DFT results

Formula  Case  Functional  Remark  Result
pristine (100) surface of TiN  reaction [C2H5O]* + Ru(chd)(CO)3 → [C2H5O]Ru(chd)(CO)2* + CO (Ru(chd)(CO)3 = tricarbonyl(1,3-cyclohexadiene)ruthenium) at a full inhibitor layer of ethanol (bound by EtOH → C2H5O* + ½ H2; 6.7 per nm²), 1.78 nm² cell  rev-vdW-DF2//r²SCAN+rVV10  not checked against measurements; from a constrained structure, not a true saddle  TS energy relative to separated reactants 5.56 eV
amorphous HfO2 film surface with an areal OH density of 6.7/nm²  reaction O-H* + ZrCp(NMe2)3 → O-Zr(C5H5)(NMe2)2* + HNMe2 (ZrCp(NMe2)3 = (cyclopentadienyl)tris(dimethylamido)zirconium) at a full inhibitor layer of aniline (bound by aniline + OH* → C6H6N* + H2O; 4.2 per nm²), 1.19 nm² cell  HSE06-D3(BJ)//r²SCAN+rVV10  not checked against measurements; a surface atom is drawn up, over an unknown barrier; from a constrained structure, not a true saddle; one patch of a glass that a learned potential made  TS energy relative to separated reactants 1.48 eV; surface reaction barrier starting from the adsorbed state 2.28 eV
amorphous Al2O3 film surface with an areal OH density of 7.2/nm²  reaction O-H* + SiH2Cl2 → O-SiH2Cl* + HCl, 1.11 nm² cell  HSE06-D3(BJ)//r²SCAN+rVV10  r2SCAN+rVV10 missed its lab check on barriers; a lower path may exist; an adduct forms first, over the path's highest saddle; one patch of a glass that a learned potential made; other bonds change too; the saddle covers only part of the step; the slab has a lower form  transition-state energy (relative to the separated reactants, after an earlier step) -1.04 eV
clean ruthenium (0001) surface  reaction Hf(NMe2)4 → Hf(NMe2)3* + NMe2* (Hf(NMe2)4 = tetrakis(dimethylamido)hafnium) at a full inhibitor layer of butylsilane (bound by SiH3(nBu) → SiC4H10* + H2; 6.3 per nm²), 1.57 nm² cell  rev-vdW-DF2//r²SCAN+rVV10  not checked against measurements; a surface atom is drawn up, over an unknown barrier; from a constrained structure, not a true saddle; its electronic state is in doubt; the inhibitors move aside, over an unknown barrier; the reference layer relaxed to a lower form  TS energy relative to separated reactants 6.53 eV; surface reaction barrier starting from the adsorbed state 7.11 eV; inhibitor-induced shift in transition-state energy (inhibited minus uninhibited surface, each at its best site) 9.09 eV